Calculated properties

With r²SCAN, we obtain for SrRh2InSn (space group P4/nmm) a B0 of 96 GPa.